Calculations on the reaction Cl(g) → Cl(surface) on TiN(111), with a full layer of O in the places of the next N, after adsorbing 12.9 Cl per nm² (0.93 nm² cell) with rev-vdW-DF2//r2SCAN+rVV10 (remark: not checked against measurements; a rebuilt layer, which a real surface needn't reach) yield a mean reaction energy (from zero up to this coverage) of -2.59 eV. With r2SCAN+rVV10, we obtain for the reaction OH(surface) + 1/2 Br2(g) → Br(surface) + 1/2 O2(g) + 1/2 H2(g) on a-HfO₂ surface after ligand exchange of 1.7 OH/nm² by Br, starting from 6.7 OH/nm² (1.20 nm² cell) (remark: not checked against measurements; a rebuilt layer, which a real surface needn't reach; one patch of a glass that a learned potential made) a mean reaction energy (from zero up to this coverage) of 1.34 eV. With RPBE//r2SCAN+rVV10, we obtain for the reaction F(g) → F(surface) on Cu(110) slab, initially bare, with F surface coverage of 5.6 atoms per square nanometre (0.72 nm² cell) (remark: r2SCAN+rVV10 missed its lab check) a mean reaction energy (from zero up to this coverage) of -3.81 eV. Calculations on the reaction OH(surface) + 1/2 F2(g) → F(surface) + 1/2 O2(g) + 1/2 H2(g) on rearranged form of amorphous Al2O3 with OH, after replacing 1.8 OH per nm² by F (1.11 nm² cell) with rev-vdW-DF2//r2SCAN+rVV10 (remark: not checked against measurements; one patch of a glass that a learned potential made) yield a mean reaction energy (from zero up to this coverage) of -0.78 eV. Calculations on the reaction Cl(g) → Cl(surface) on monolayer MoS₂ with 2.9 × 10¹⁴ cm⁻² of adsorbed chlorine (1.40 nm² cell) with r2SCAN+rVV10 (remark: not checked against measurements; a rebuilt layer, which a real surface needn't reach; this coverage is unstable against its neighbours, or a lower structure was missed) yield a mean reaction energy (from zero up to this coverage) of -0.87 eV. Calculations on the reaction HBr(g) → Br(surface) + 1/2 H2(g) on (010)-oriented NiSi (Pnma axes, b shortest) with 14.2 bromine atoms per square nanometer adsorbed on its previously bare surface (1.13 nm² cell) with RPBE//r2SCAN+rVV10 (remark: not checked against measurements; a rebuilt layer, which a real surface needn't reach; the starting surface has a lower form) yield a mean reaction energy (from zero up to this coverage) of -0.38 eV. Calculations on the reaction O(surface) + 2 HF(g) → 2 F(surface) + H2O(g) on fluorinated rutile SnO2(110), with 4.7 terminal F and 4.7 bridging F per nm², after replacing 3.1 O per nm² by 2 F each (1.29 nm² cell) with rev-vdW-DF2//r2SCAN+rVV10 (remark: not checked against measurements; a rebuilt layer, which a real surface needn't reach; sensitive to the slab's thickness) yield a mean reaction energy (from zero up to this coverage) of -0.27 eV and a mean reaction energy (from 2.3 per nm² up to this coverage) of -0.64 eV. With r2SCAN+rVV10, we obtain for the reaction 1/2 O2(g) → O(surface) on Al(111) slab, initially bare, with O surface coverage of 21.8 atoms per square nanometre (0.83 nm² cell) (remark: this method missed its lab check; a rebuilt layer, which a real surface needn't reach) a mean reaction energy (from zero up to this coverage) of -5.16 eV and a mean reaction energy (from 14.5 per nm² up to this coverage) of -5.27 eV. Calculations on the reaction O(surface) + Cl2(g) → 2 Cl(surface) + 1/2 O2(g) on initially bare In₂O₃(111) slab in the bixbyite structure with 6.8 O/nm² removed and 2 Cl added in place of each (1.78 nm² cell) with HSE06//r2SCAN+rVV10 (remark: not checked against measurements; a rebuilt layer, which a real surface needn't reach) yield a mean reaction energy (from zero up to this coverage) of -0.81 eV. Calculations on the reaction O(surface) + Cl2(g) → 2 Cl(surface) + 1/2 O2(g) on initially bare NiO(100) with 2.9 O per nm² removed and 2 Cl put in place of each (1.38 nm² cell) with rev-vdW-DF2//r2SCAN+rVV10 (remark: not checked against measurements; a rebuilt layer, which a real surface needn't reach) yield a mean reaction energy (from zero up to this coverage) of -0.96 eV. Calculations on the reaction O(g) → O(surface) on Ru(10-10) slab, initially bare, with O surface coverage of 26.2 atoms per square nanometre (0.92 nm² cell) with RPBE//r2SCAN+rVV10 (remark: r2SCAN+rVV10 missed its lab check; a rebuilt layer, which a real surface needn't reach; r2SCAN+rVV10's magnetism here may be an artefact) yield a mean reaction energy (from zero up to this coverage) of -4.15 eV. Calculations on the reaction H(surface) + HI(g) → I(surface) + H2(g) on Si₀.₅Ge₀.₅(100)-2×1 with one H per dimer atom, post-replacement of 3.3 H/nm² with I (1.23 nm² cell) with HSE06//r2SCAN+rVV10 (remark: r2SCAN+rVV10 missed its lab check on metals; one random arrangement of the alloy) yield a mean reaction energy (from zero up to this coverage) of -0.75 eV and a mean reaction energy (from 1.6 per nm² up to this coverage) of -0.72 eV. With RPBE//r2SCAN+rVV10, we obtain for the reaction HCl(g) → HCl(surface, split or whole) on AlN(10-10), with one NH2 on each top Al and one H on each top N, after adsorbing 1.1 HCl per nm² (0.93 nm² cell) (remark: not checked against measurements) a mean reaction energy (from zero up to this coverage) of -1.10 eV. With RPBE//r2SCAN+rVV10, we obtain for the reaction O(surface) + Cl2(g) → 2 Cl(surface) + 1/2 O2(g) on TiO₂ (anatase) (101) surface, clean before treatment, with O loss of 5.2 atoms/nm² compensated by 2 Cl per lost O (1.16 nm² cell) (remark: not checked against measurements) a mean reaction energy (from zero up to this coverage) of 0.68 eV. Calculations on the reaction Br(g) → Br(surface) on Au(100) slab, initially bare, with Br surface coverage of 11.9 atoms per square nanometre (1.34 nm² cell) with r2SCAN+rVV10 (remark: this method missed its lab check; a rebuilt layer, which a real surface needn't reach) yield a mean reaction energy (from zero up to this coverage) of -2.08 eV. With RPBE//r2SCAN+rVV10, we obtain for the reaction Cl(g) → Cl(surface) on Si(111), with one Cl on each top Si atom, after adsorbing 5.2 Cl per nm² (1.15 nm² cell) (remark: r2SCAN+rVV10 missed its lab check on metals; a rebuilt layer, which a real surface needn't reach) a mean reaction energy (from zero up to this coverage) of -2.01 eV. With RPBE//r2SCAN+rVV10, we obtain for the reaction HF(g) → HF(surface, split or whole) on initially bare monoclinic ZrO2(-111), after adsorbing 1.5 HF per nm² (1.33 nm² cell) (remark: not checked against measurements) a mean reaction energy (from zero up to this coverage) of -1.31 eV and a mean reaction energy (from 0.8 per nm² up to this coverage) of -1.27 eV. Calculations on the reaction Br(g) → Br(surface) on Mo(110) slab, initially bare, with Br surface coverage of 14.3 atoms per square nanometre (0.84 nm² cell) with r2SCAN+rVV10 (remark: this method missed its lab check; a rebuilt layer, which a real surface needn't reach) yield a mean reaction energy (from zero up to this coverage) of -3.01 eV. With RPBE//r2SCAN+rVV10, we obtain for the reaction Br(g) → Br(surface) on germanium (100) surface, initially bare with p(2×2) buckled dimers, with 9.4 × 10¹⁴ Br atoms/cm² adsorbed (1.28 nm² cell) (remark: r2SCAN+rVV10 missed its lab check on metals; a rebuilt layer, which a real surface needn't reach) a mean reaction energy (from zero up to this coverage) of -2.17 eV. Calculations on the reaction 2 N(surface) + 3/2 O2(g) → 3 O(surface) + N2(g) on rearranged form of bare β-Si3N4(0001), after replacing 2 N by 3 O at 0.7 places per nm² (1.50 nm² cell) with rev-vdW-DF2//r2SCAN+rVV10 (remark: not checked against measurements; its edge-sharing tetrahedra may be unusually reactive) yield a mean reaction energy (from zero up to this coverage) of -9.95 eV. Calculations on the reaction S(g) → S(surface) on initially bare Ni(111), after adsorbing 9.6 S per nm² (0.62 nm² cell) with rev-vdW-DF2//r2SCAN+rVV10 (remark: r2SCAN+rVV10 missed its lab check; a rebuilt layer, which a real surface needn't reach; its electronic state is in doubt) yield a mean reaction energy (from zero up to this coverage) of -4.71 eV. Calculations on the reaction F(g) → F(surface) on F/RuAl(110) with 1.0 F atoms nm⁻² adsorbed on the originally clean surface (1.00 nm² cell) with RPBE//r2SCAN+rVV10 (remark: r2SCAN+rVV10 missed its lab check; r2SCAN+rVV10's magnetism here may be an artefact) yield a mean reaction energy (from zero up to this coverage) of -4.09 eV. Calculations on the reaction HCl(g) → Cl(surface) + 1/2 H2(g) on rearranged form of bare C54-TiSi2(001), after adsorbing 3.8 Cl per nm² (1.57 nm² cell) with rev-vdW-DF2//r2SCAN+rVV10 (remark: not checked against measurements; a rebuilt layer, which a real surface needn't reach) yield a mean reaction energy (from zero up to this coverage) of -1.82 eV. Calculations on the reaction OH(surface) + 1/2 F2(g) → F(surface) + 1/2 O2(g) + 1/2 H2(g) on hydroxylated β-Ga₂O₃(010) surface (5.8 terminal OH nm⁻², 5.8 bridging OH nm⁻²) after substitution of F for 8.7 OH nm⁻² (1.37 nm² cell) with HSE06//r2SCAN+rVV10 (remark: not checked against measurements; a rebuilt layer, which a real surface needn't reach) yield a mean reaction energy (from zero up to this coverage) of -0.57 eV.